Calculated properties

Within rev-vdW-DF2, CHC(ads) → C2(ads) + H(ads) on the Ru(0001) surface is found to have a C-H distance in the transition state (breaking bond) of 1.60 Å, a magnitude of the transition state's imaginary frequency (rigid slab) of 955 cm-1, a net Bader charge on the adsorbate in the transition state of -0.89 e and a zero-point correction to the forward barrier of -0.15 eV.